Simulation summary

| crystal | space group | theory | minimum optical phonon frequency ω_min at the Γ point (imaginary modes negative) [cm^-1] |
|---|---|---|---|
| AlRh2Ta | P4/mmm | PET-OMat-S (machine-learned potential) | 123.8 |